YNi4Si in Cmmm, (110) surface | RPBE | non-dissociative N$_2$ adsorption energy with the RPBE functional: -1.03 eV